Computed values

Sr2Cu2S3 (C2/m), holes
functional: r²SCAN with spin–orbit coupling
remark: The undoped crystal's own electrons and holes change the coefficient by 10 μV/K or more up to 10¹⁸ per cm³ at 900 K, and the second set's often at heavier doping and lower temperature too. Those values hang on the gap, and on giving electrons and holes the same relaxation time. r2SCAN usually makes a gap too narrow. HSE06 gives these bands a gap of 1.84 eV
thermoelectric power at 900 K and a carrier density of 1e+18 cm⁻³: 403 μV K⁻¹
thermoelectric power at 900 K and a carrier density of 1e+19 cm⁻³: 558 μV K⁻¹
thermoelectric power at 900 K and a carrier density of 1e+20 cm⁻³: 367 μV K⁻¹
thermoelectric power at 900 K and a carrier density of 1e+21 cm⁻³: 177 μV K⁻¹

triclinic nickel gallium telluride NiGa2Te4 (P1, No. 1), T = 300 K
functional: r²SCAN+rVV10
phononic part of the thermal conductivity for heat flow along the crystallographic a axis: 2.4 W/(m K)
b-direction phonon thermal conductivity k_ph: 2.5 W/(m K)
phonon thermal conductivity parallel to c: 3.0 W/(m K)

BaAu2SnSeS3 (P1), electrons
functional: HSE06 with spin–orbit coupling
thermoelectric power at 900 K and a carrier density of 1e+18 cm⁻³: -552 μV K⁻¹
thermoelectric power at 900 K and a carrier density of 1e+19 cm⁻³: -357 μV K⁻¹
thermoelectric power at 900 K and a carrier density of 1e+20 cm⁻³: -187 μV K⁻¹
thermoelectric power at 900 K and a carrier density of 1e+21 cm⁻³: -89 μV K⁻¹

hexagonal yttrium zinc nitride YZn3N3 (P63/mmc, No. 194)
functional: r2SCAN
highest phonon frequency ω_max: 627 cm^-1
average phonon wavenumber: 301 cm^-1
Debye temperature from the first moment of the phonon density of states: 577 K
width of the largest phonon bandgap: 29 cm^-1
energy of zero-point lattice vibrations: 55.9 meV atom⁻¹
specific heat capacity at constant volume c_V (T = 298 K): 0.436 J/g·K